Relaxed structures from a DFT study of these cases:
- C on O's site with added H near the interface of amorphous SiO2 on β-Ga2O3(-201)
- C on O's site near the interface of amorphous SiO2 on β-Ga2O3(-201)

They can include metastable forms and reference structures, such as a clean host or a free molecule. Learned potentials proposed many of the starting structures, and made any amorphous part.

A periodic cell (CGa60O155Si33, charge +4), relaxed in r2SCAN:
249
Lattice="10.5862 0 0 0.3246 10.5813 0 0 0 27.0751" pbc="T T T"
Ga 8.055 0.536 0.293
Ga 4.148 6.763 0.265
Ga 10.348 2.849 0.532
Ga 1.822 4.729 0.621
O 9.818 1.087 0.803
O 8.111 9.345 0.838
O 3.562 5.125 0.905
O 5.859 7.111 0.889
O 9.051 6.527 1.023
O 2.095 0.332 1.178
O 1.457 3.044 1.184
Ga 6.432 8.785 1.172
O 10.827 8.86 1.197
O 7.013 1.591 1.345
O 3.087 7.955 1.313
O 4.153 2.347 1.418
O 6.367 4.463 1.419
O 5.183 10.057 1.405
O 9.169 3.822 1.52
O 0.905 5.931 1.645
Ga 4.629 4.042 2.146
Ga 0.211 0.048 2.195
Ga 5.371 1.155 2.197
Ga 7.531 3.198 2.175
Ga 9.108 8.387 2.176
Ga 6.653 6.078 2.312
Ga 3.574 9.563 2.3
Ga 2.531 2.055 2.375
Ga 1.538 7.506 2.353
Ga 9.779 5.416 2.469
O 7.266 7.956 2.919
O 9.591 9.997 3.186
O 0.852 1.458 3.308
O 5.857 2.826 3.328
O 1.789 9.258 3.256
O 3.549 0.69 3.393
O 8.051 5.303 3.419
O 10.143 7.248 3.362
O 3.111 3.584 3.483
O 5.197 5.595 3.455
O 6.381 0.1 3.58
O 8.563 2.28 3.622
O 4.571 8.516 3.628
O 0.188 4.369 3.74
O 2.385 6.493 3.751
Ga 8.091 0.564 4.006
Ga 10.285 2.65 4.102
Ga 6.251 9.014 4.132
Ga 1.921 4.769 4.167
Ga 4.112 6.84 4.185
Ga 5.685 3.04 5.07
Ga 1.667 9.346 5.113
Ga 3.47 0.927 5.208
Ga 7.858 5.186 5.232
Ga 10.057 7.239 5.201
O 1.128 7.725 5.831
O 3.295 9.837 5.832
O 7.998 0.626 5.912
O 5.136 1.427 5.851
O 7.318 3.534 5.855
O 9.522 5.622 5.921
O 8.838 8.413 5.932
O 0.513 10.535 5.919
O 10.172 2.771 6.017
O 6.112 9.124 5.992
O 2.336 2.103 6.086
O 1.769 4.88 6.076
O 6.686 6.339 6.075
O 3.942 6.984 6.069
O 4.696 4.053 6.342
Ga 6.227 0.268 6.925
Ga 8.44 2.365 6.911
Ga 9.539 9.941 6.865
Ga 0.784 1.46 6.981
Ga 2.153 6.65 7.036
Ga 7.335 7.868 7.016
Ga 4.326 8.798 7.025
Ga 2.845 3.638 7.145
Ga 10.565 4.508 7.067
Ga 5.133 5.858 7.129
O 9.624 1.095 7.926
O 6.849 1.843 7.931
Ga 5.567 3.114 7.879
O 7.75 9.63 7.947
O 3.34 5.406 8.078
O 5.554 7.603 8.05
O 2.818 8.165 8.135
O 5.006 10.325 8.115
O 1.121 3.3 8.163
O 9.021 3.871 8.174
O 0.629 6.015 8.181
O 10.53 8.857 8.173
O 1.77 0.464 8.34
O 8.304 6.82 8.396
O 3.908 2.63 8.451
O 6.112 4.762 8.487
Ga 1.589 9.35 8.826
Ga 3.476 0.9 8.918
Ga 7.868 5.094 8.876
Ga 10.036 7.235 8.868
Ga 9.499 1.175 9.738
Ga 5.268 7.927 9.84
Ga 7.708 9.729 9.754
Ga 3.085 5.625 9.883
Ga 0.886 3.493 10.014
O 9.414 10.029 10.255
O 4.731 6.247 10.384
O 6.971 8.258 10.494
O 6.78 0.818 10.575
C 7.744 1.664 10.573
O 0.395 1.816 10.573
O 2.554 4.018 10.615
O 2.007 6.869 10.724
O 4.222 9.112 10.725
O 1.364 9.475 10.709
O 3.236 1.143 10.775
O 7.696 5.235 10.829
O 9.853 7.283 10.78
O 10.406 4.583 11.193
O 7.639 2.619 11.423
Ga 5.845 5.263 11.423
Ga 8.053 7.149 11.647
Ga 2.711 8.422 11.672
Ga 10.276 9.165 11.667
Ga 3.484 2.769 11.761
O 5.115 3.673 11.77
Ga 0.644 6.198 11.798
Ga 1.381 0.747 11.901
Ga 8.777 4.267 12.238
Ga 4.473 10.484 12.152
O 8.658 8.752 12.548
O 6.387 6.563 12.583
O 10.298 0.228 12.669
Ga 6.223 2.33 12.783
O 1.946 2.386 12.835
O 2.79 10.023 12.763
O 4.629 1.528 12.91
O 3.702 7.308 12.903
O 0.666 7.868 12.949
O 8.889 6.005 13.135
O 5.687 9.456 13.146
O 1.736 5.293 13.152
O 9.736 3.05 13.361
O 7.446 0.87 13.541
O 7.074 3.783 13.594
Ga 7.441 9.621 13.572
Ga 9.238 1.301 13.655
Ga 0.938 3.668 13.676
Ga 5.414 7.704 13.675
Ga 2.965 6.36 14.231
O 7.231 7.923 14.538
Si 8.31 6.68 14.574
Si 0.414 8.012 14.562
O 0.775 9.514 14.972
Si 6.944 4.043 15.211
O 9.624 7.435 15.165
O 1.48 6.96 15.268
O 4.524 7.288 15.294
O 0.593 4.246 15.391
O 7.736 5.441 15.465
O 9.26 0.653 15.573
O 5.367 4.191 15.632
O 7.502 2.664 15.863
O 2.958 5.261 15.914
Si 1.279 5.477 16.114
Si 0.462 10.538 16.184
O 1.132 1.202 16.364
O 3.154 2.843 16.416
Si 8.03 1.316 16.571
Si 4.05 4.159 16.582
Si 4.67 8.012 16.766
O 6.867 0.253 16.895
O 3.722 9.339 16.864
O 6.22 8.442 17.02
Si 2.105 2.056 17.379
O 0.621 5.891 17.463
O 0.348 9.608 17.463
O 8.926 1.663 17.839
O 4.153 7.057 17.967
Si 6.665 9.68 17.983
O 4.346 4.52 18.115
O 3.064 1.1 18.218
O 8.175 4.15 18.254
Si 3.713 10.119 18.32
O 1.283 3.025 18.374
O 6.39 6.066 18.794
O 5.281 10.029 18.796
Si 4.789 5.898 18.915
Si 10.62 6.295 18.934
O 9.015 6.479 18.921
Si 8.483 2.734 18.983
Si 0.85 9.26 18.995
O 7.89 9.367 18.981
O 2.435 9.545 19.147
Si 7.812 5.435 19.199
O 0.693 7.695 19.308
O 7.069 2.221 19.568
Si 0.643 3.473 19.831
O 0.505 5.087 19.875
O 10.367 10.12 19.854
O 9.751 2.818 19.968
Si 8.833 9.71 20.284
O 4.254 5.963 20.422
O 7.751 4.89 20.702
Si 6.785 1.549 21.034
O 7.805 0.313 21.095
O 5.247 1.069 21.099
O 1.536 3.026 21.065
O 9.035 8.463 21.286
O 3.173 10.389 21.696
Si 4.332 5.606 22.036
O 7.223 2.659 22.118
Si 7.188 4.279 22.106
Si 4.06 0.831 22.174
O 5.633 4.674 22.248
O 2.965 4.82 22.424
Si 2.298 3.35 22.465
O 0.838 8.804 22.488
O 3.476 2.273 22.569
Si 9.789 8.6 22.732
Si 2.098 9.801 22.82
O 4.513 6.906 22.979
O 8.184 4.859 23.22
O 1.126 0.563 23.418
O 9.204 9.948 23.431
O 4.746 0.236 23.509
O 9.345 7.273 23.545
O 1.269 3.145 23.725
O 3.06 9.171 23.952
Si 8.261 6.196 24.13
O 6.758 6.724 24.258
Si 0.762 1.761 24.404
Si 5.211 7.128 24.458
Si 4.385 9.87 24.613
O 9.761 1.605 24.679
Si 8.918 0.19 24.815
O 5.377 8.674 24.977
O 7.593 0.595 25.615
O 8.732 5.771 25.603
O 4.301 6.421 25.578
O 9.948 9.689 25.837
O 3.665 0.144 25.941
O 1.436 1.532 25.895
O 0.29 7.212 26.246
O 1.834 9.412 26.27
Si 2.199 0.259 26.595
O 0.197 4.605 26.645
Si 0.411 8.773 26.607
Si 9.85 6.021 26.707

A periodic cell (CGa60O155Si33, charge +5, net moment 1 μB), relaxed in r2SCAN:
249
Lattice="10.5862 0 0 0.3246 10.5813 0 0 0 27.0751" pbc="T T T"
Ga 4.143 6.724 0.238
Ga 8.044 0.508 0.28
Ga 10.341 2.819 0.504
Ga 1.812 4.696 0.608
O 9.802 1.062 0.805
O 8.099 9.317 0.829
O 3.551 5.093 0.898
O 5.847 7.074 0.881
O 9.047 6.498 1.018
Ga 6.42 8.752 1.125
O 2.083 0.31 1.181
O 1.435 3.022 1.2
O 10.814 8.835 1.192
O 3.085 7.915 1.304
O 7.004 1.552 1.35
O 4.138 2.313 1.42
O 6.358 4.43 1.412
O 5.177 10.021 1.406
O 9.169 3.779 1.526
O 0.902 5.888 1.653
Ga 4.62 4.008 2.136
Ga 0.191 0.021 2.183
Ga 5.359 1.123 2.191
Ga 7.519 3.165 2.159
Ga 9.094 8.357 2.164
Ga 6.646 6.046 2.302
Ga 1.528 7.473 2.326
Ga 3.562 9.529 2.28
Ga 2.515 2.021 2.373
Ga 9.766 5.386 2.454
O 7.255 7.92 2.909
O 1.776 9.216 3.236
O 9.571 9.969 3.184
O 0.832 1.423 3.318
O 5.837 2.797 3.329
O 3.529 0.65 3.394
O 8.038 5.269 3.42
O 5.184 5.558 3.442
O 10.127 7.219 3.36
O 3.096 3.546 3.493
O 6.356 0.076 3.594
O 8.527 2.259 3.627
O 4.543 8.492 3.641
O 0.165 4.356 3.75
O 2.356 6.477 3.771
Ga 8.069 0.539 3.995
Ga 10.252 2.636 4.056
Ga 1.905 4.739 4.147
Ga 6.239 8.975 4.104
Ga 4.099 6.801 4.16
Ga 5.665 2.998 5.072
Ga 1.652 9.263 5.076
Ga 3.465 0.862 5.204
Ga 7.844 5.124 5.229
Ga 10.038 7.177 5.189
O 3.242 9.79 5.847
O 7.976 0.595 5.917
O 5.119 1.385 5.86
O 7.293 3.482 5.878
O 9.503 5.572 5.928
O 1.091 7.684 5.873
O 0.481 10.442 5.884
O 10.15 2.73 5.996
O 8.83 8.343 5.96
O 6.105 9.077 5.981
O 2.332 2.018 6.131
O 1.754 4.82 6.079
O 6.674 6.274 6.088
O 3.939 6.924 6.055
O 4.675 3.992 6.368
Ga 0.723 1.398 6.836
Ga 9.495 9.897 6.831
Ga 6.198 0.214 6.915
Ga 8.424 2.334 6.948
Ga 2.152 6.561 6.995
Ga 7.319 7.802 7.025
Ga 4.334 8.732 6.968
Ga 10.541 4.47 7.08
Ga 5.124 5.796 7.134
Ga 2.814 3.585 7.171
O 9.636 1.04 7.902
Ga 5.532 3.054 7.909
O 7.743 9.59 7.945
O 6.834 1.78 7.962
O 5.555 7.567 8.041
O 3.331 5.364 8.088
O 2.848 8.059 8.11
O 4.892 10.288 8.051
O 1.095 3.287 8.195
O 9 3.832 8.159
O 0.611 6 8.189
O 10.454 8.89 8.298
O 8.276 6.748 8.418
O 1.574 0.41 8.468
O 3.861 2.567 8.461
O 6.085 4.701 8.521
Ga 1.629 9.152 8.806
Ga 3.404 0.846 8.935
Ga 7.845 5.018 8.906
Ga 9.994 7.189 8.879
Ga 10.334 0.703 9.542
Ga 7.79 9.754 9.741
Ga 5.301 7.947 9.825
Ga 3.098 5.663 9.887
Ga 0.877 3.55 10.035
C 6.491 1.713 10.326
O 6.177 0.496 10.356
O 4.753 6.268 10.387
O 9.319 10.386 10.438
O 7.022 8.266 10.454
O 2.563 4.062 10.634
O 0.453 1.885 10.703
O 2.002 6.941 10.696
O 4.186 9.119 10.666
O 1.27 9.535 10.654
O 3.218 1.179 10.785
O 9.829 7.36 10.789
O 7.702 5.146 10.872
O 7.276 2.324 11.072
O 10.419 4.675 11.188
Ga 5.856 5.292 11.45
Ga 8.056 7.222 11.667
Ga 2.702 8.459 11.681
Ga 10.249 9.266 11.713
Ga 3.501 2.819 11.772
Ga 0.653 6.28 11.807
O 5.071 3.783 11.978
Ga 1.429 0.858 12.073
Ga 4.51 10.496 12.059
Ga 8.829 4.397 12.296
O 6.42 6.615 12.575
O 8.649 8.828 12.558
O 2.823 10.046 12.733
O 10.366 0.259 12.769
O 4.664 1.524 12.852
Ga 6.233 2.367 12.856
O 2.021 2.458 12.936
O 3.717 7.342 12.887
O 0.682 7.944 12.953
O 1.738 5.364 13.144
O 5.699 9.479 13.095
O 8.926 6.107 13.151
O 9.77 3.098 13.306
O 7.454 0.935 13.527
O 7.186 3.805 13.549
Ga 7.429 9.687 13.588
Ga 9.247 1.359 13.651
Ga 0.965 3.746 13.699
Ga 5.424 7.745 13.671
Ga 2.992 6.407 14.236
O 7.24 7.987 14.545
Si 8.335 6.763 14.599
Si 0.45 8.074 14.582
O 0.835 9.563 14.998
Si 6.99 4.083 15.188
O 9.647 7.521 15.181
O 1.504 7.003 15.268
O 4.537 7.333 15.284
O 0.588 4.314 15.396
O 7.762 5.49 15.441
O 9.279 0.695 15.559
O 5.398 4.213 15.555
O 7.531 2.698 15.827
O 2.984 5.29 15.886
Si 1.308 5.525 16.127
Si 0.161 0.013 16.197
O 1.147 1.265 16.362
O 3.184 2.88 16.395
Si 4.093 4.189 16.544
Si 8.049 1.352 16.566
Si 4.682 8.052 16.768
O 6.882 0.29 16.875
O 3.731 9.374 16.863
O 6.233 8.482 17.008
Si 2.135 2.106 17.377
O 0.667 5.94 17.479
O 0.353 9.671 17.475
O 8.943 1.711 17.826
O 4.166 7.084 17.956
Si 6.682 9.718 17.976
O 4.418 4.554 18.066
O 3.095 1.144 18.205
O 8.158 4.18 18.24
Si 3.728 10.161 18.32
O 1.321 3.081 18.371
O 6.415 6.128 18.8
O 5.298 10.065 18.787
Si 4.816 5.928 18.904
O 9.044 6.495 18.917
Si 8.491 2.772 18.981
Si 10.65 6.335 18.951
Si 0.86 9.312 19.006
O 7.913 9.403 18.964
O 2.446 9.6 19.144
Si 7.826 5.467 19.197
O 0.706 7.745 19.312
O 7.087 2.228 19.564
Si 0.668 3.512 19.833
O 9.769 2.869 19.947
O 0.544 5.128 19.888
O 10.373 10.163 19.867
Si 8.839 9.734 20.284
O 4.258 5.961 20.402
O 7.761 4.903 20.691
Si 6.786 1.564 21.032
O 7.793 0.317 21.103
O 5.246 1.094 21.101
O 1.545 3.038 21.067
O 9.045 8.474 21.271
O 3.177 10.404 21.7
Si 4.335 5.614 22.022
O 7.233 2.674 22.111
Si 7.194 4.293 22.096
Si 4.066 0.842 22.183
O 5.638 4.687 22.233
O 2.971 4.829 22.42
Si 2.303 3.359 22.472
O 0.846 8.811 22.476
O 3.477 2.278 22.591
Si 9.798 8.607 22.718
Si 2.102 9.808 22.818
O 4.517 6.917 22.963
O 8.19 4.873 23.208
O 1.125 0.563 23.43
O 9.214 9.956 23.419
O 4.753 0.231 23.511
O 9.354 7.284 23.537
O 1.267 3.151 23.729
O 3.059 9.172 23.951
Si 8.264 6.209 24.114
O 6.764 6.746 24.245
Si 0.758 1.767 24.406
Si 5.211 7.128 24.444
Si 4.382 9.87 24.614
O 9.758 1.605 24.692
Si 8.917 0.186 24.807
O 5.36 8.666 25.001
O 7.586 0.582 25.606
O 8.726 5.773 25.589
O 4.307 6.392 25.555
O 9.936 9.674 25.832
O 3.655 0.147 25.941
O 1.42 1.535 25.909
O 0.294 7.192 26.25
O 1.825 9.405 26.27
Si 2.188 0.254 26.59
O 0.185 4.581 26.638
Si 0.403 8.758 26.596
Si 9.844 6.003 26.691

A periodic cell (CGa60O155Si33, charge +6), relaxed in HSE06:
249
Lattice="10.5862 0 0 0.3246 10.5813 0 0 0 27.0751" pbc="T T T"
Ga 4.148 6.716 0.214
Ga 8.063 0.516 0.295
Ga 10.351 2.821 0.518
Ga 1.8 4.703 0.612
O 9.815 1.068 0.831
O 3.542 5.098 0.89
O 5.842 7.07 0.885
O 8.099 9.326 0.856
O 9.027 6.469 1.039
Ga 6.421 8.743 1.058
O 2.115 0.303 1.198
O 1.451 3.022 1.199
O 10.804 8.833 1.22
O 3.102 7.914 1.306
O 7.054 1.525 1.444
O 4.168 2.313 1.448
O 6.368 4.423 1.435
O 5.217 10.015 1.47
O 9.202 3.741 1.611
O 0.9 5.894 1.671
Ga 4.615 4.026 2.118
Ga 0.195 0.018 2.19
Ga 5.376 1.125 2.223
Ga 7.528 3.178 2.201
Ga 9.085 8.365 2.189
Ga 6.648 6.046 2.312
Ga 1.546 7.479 2.31
Ga 3.567 9.53 2.274
Ga 2.534 2.026 2.375
Ga 9.765 5.392 2.476
O 7.258 7.903 2.912
O 1.776 9.223 3.239
O 9.557 9.992 3.214
O 0.843 1.424 3.311
O 3.566 0.684 3.442
O 5.856 2.802 3.364
O 5.172 5.57 3.429
O 10.087 7.212 3.377
O 3.098 3.563 3.486
O 8.012 5.218 3.466
O 4.525 8.501 3.65
O 6.34 0.1 3.709
O 8.517 2.291 3.752
O 0.175 4.373 3.771
O 2.35 6.49 3.774
Ga 8.061 0.561 4.017
Ga 10.279 2.649 4.016
Ga 1.914 4.753 4.147
Ga 4.091 6.808 4.149
Ga 6.231 8.958 4.06
Ga 5.648 3.018 5.078
Ga 1.645 9.274 5.074
Ga 3.499 0.878 5.248
Ga 10.023 7.178 5.2
Ga 7.832 5.09 5.276
O 9.492 5.563 5.937
O 1.08 7.695 5.863
O 6.096 9.023 5.949
O 3.237 9.809 5.851
O 0.462 10.447 5.892
O 7.916 0.672 6.042
O 5.163 1.454 6.031
O 10.223 2.731 5.981
O 3.929 6.937 6.048
O 8.826 8.359 5.975
O 7.225 3.441 6.065
O 1.753 4.835 6.084
O 6.667 6.256 6.089
O 2.36 2.026 6.155
O 4.644 4.037 6.321
Ga 0.764 1.374 6.842
Ga 6.167 0.069 6.855
Ga 8.586 2.362 6.878
Ga 9.501 9.892 6.873
Ga 2.142 6.575 6.991
Ga 7.331 7.763 7.029
Ga 4.305 8.715 6.964
Ga 10.566 4.505 7.1
Ga 5.106 5.833 7.14
Ga 2.787 3.612 7.197
Ga 5.5 3.127 7.817
O 9.646 1.057 7.92
O 7.732 9.59 7.941
O 5.553 7.581 8.034
O 4.894 10.29 8.012
O 8.996 3.825 8.135
O 3.331 5.377 8.091
O 2.835 8.065 8.092
O 1.095 3.313 8.213
O 0.611 6.026 8.174
O 10.458 8.888 8.298
O 3.881 2.581 8.435
O 8.294 6.725 8.401
O 1.584 0.405 8.453
O 6.089 4.722 8.478
O 6.731 1.858 8.608
Ga 1.632 9.145 8.822
Ga 3.416 0.858 8.918
Ga 7.842 5.003 8.926
Ga 9.995 7.191 8.898
Ga 10.365 0.687 9.559
Ga 5.308 7.933 9.832
Ga 7.809 9.693 9.752
C 6.681 1.624 9.905
Ga 3.111 5.659 9.904
Ga 0.888 3.551 10.064
O 6.268 0.477 10.287
O 4.772 6.257 10.374
O 7.037 8.211 10.428
O 9.337 10.368 10.414
O 2.574 4.059 10.628
O 4.194 9.118 10.641
O 1.27 9.537 10.64
O 3.252 1.189 10.745
O 0.482 1.877 10.701
O 7.029 2.489 10.739
O 2.018 6.947 10.698
O 9.844 7.356 10.783
O 7.713 5.166 10.868
O 10.423 4.688 11.177
Ga 5.867 5.308 11.473
Ga 8.071 7.208 11.671
Ga 2.725 8.46 11.683
Ga 10.264 9.275 11.729
Ga 3.518 2.813 11.771
Ga 0.669 6.287 11.817
O 5.059 3.808 11.953
Ga 4.525 10.508 12.029
Ga 1.43 0.875 12.11
Ga 8.85 4.412 12.318
O 8.645 8.832 12.517
Ga 6.284 2.349 12.623
O 6.428 6.627 12.585
O 2.838 10.062 12.7
O 10.37 0.273 12.765
O 4.705 1.53 12.781
O 2.042 2.468 12.931
O 3.727 7.357 12.893
O 0.677 7.953 12.957
O 1.744 5.376 13.144
O 8.937 6.124 13.134
O 5.709 9.481 13.058
O 9.809 3.105 13.297
O 7.494 0.95 13.37
O 7.209 3.773 13.451
Ga 7.435 9.712 13.533
Ga 9.261 1.379 13.669
Ga 0.995 3.757 13.717
Ga 5.438 7.765 13.685
Ga 3.003 6.428 14.249
O 7.259 8.014 14.523
Si 8.324 6.767 14.583
Si 0.441 8.071 14.59
O 0.806 9.565 15.001
Si 6.969 4.054 15.097
O 9.644 7.497 15.175
O 1.506 7.008 15.265
O 4.549 7.348 15.283
O 0.609 4.324 15.4
O 7.726 5.469 15.359
O 9.264 0.706 15.545
O 5.384 4.187 15.478
O 7.525 2.684 15.751
O 2.998 5.299 15.871
Si 1.325 5.533 16.131
Si 0.148 0.024 16.2
O 1.135 1.275 16.353
O 3.174 2.895 16.38
Si 4.109 4.184 16.51
Si 8.032 1.37 16.555
Si 4.696 8.056 16.776
O 6.878 0.305 16.879
O 3.732 9.364 16.863
O 6.243 8.498 17.005
Si 2.137 2.11 17.366
O 0.688 5.945 17.48
O 0.344 9.688 17.476
O 8.928 1.747 17.8
O 4.476 4.559 18.016
O 4.19 7.078 17.953
Si 6.68 9.731 17.982
O 3.106 1.142 18.166
O 8.136 4.184 18.245
Si 3.726 10.162 18.309
O 1.339 3.074 18.376
O 6.432 6.145 18.829
O 5.292 10.067 18.781
Si 4.839 5.92 18.893
O 9.064 6.482 18.926
Si 8.486 2.783 18.981
Si 10.669 6.335 18.953
Si 0.857 9.318 19.002
O 7.902 9.422 18.978
O 2.439 9.622 19.135
Si 7.838 5.469 19.211
O 0.716 7.751 19.3
O 7.102 2.216 19.58
Si 0.677 3.513 19.829
O 9.777 2.878 19.925
O 0.571 5.128 19.881
O 10.368 10.155 19.867
Si 8.839 9.735 20.295
O 4.26 5.924 20.382
O 7.78 4.892 20.698
Si 6.801 1.557 21.049
O 7.814 0.319 21.128
O 5.269 1.066 21.125
O 1.53 3.038 21.078
O 9.047 8.481 21.287
O 3.194 10.376 21.718
Si 4.342 5.599 22.005
O 7.235 2.672 22.124
Si 7.204 4.288 22.098
Si 4.074 0.827 22.189
O 5.653 4.691 22.228
O 2.985 4.815 22.418
Si 2.31 3.35 22.467
O 0.848 8.805 22.493
O 3.478 2.265 22.565
Si 9.802 8.604 22.728
Si 2.109 9.795 22.826
O 4.52 6.906 22.946
O 8.196 4.867 23.213
O 1.135 0.554 23.43
O 4.739 0.24 23.54
O 9.357 7.28 23.545
O 9.226 9.944 23.453
O 1.295 3.137 23.742
O 3.052 9.166 23.976
Si 8.266 6.205 24.108
O 6.767 6.739 24.24
Si 0.783 1.754 24.408
Si 5.215 7.116 24.42
Si 4.383 9.854 24.62
O 9.787 1.596 24.719
Si 8.928 0.192 24.823
O 5.366 8.65 24.99
O 4.315 6.387 25.541
O 7.606 0.61 25.631
O 8.715 5.778 25.595
O 1.451 1.513 25.91
O 9.921 9.684 25.876
O 3.672 0.093 25.98
O 0.272 7.191 26.287
O 1.812 9.395 26.307
Si 2.2 0.234 26.599
Si 0.387 8.758 26.617
O 0.158 4.577 26.672
Si 9.82 5.998 26.703
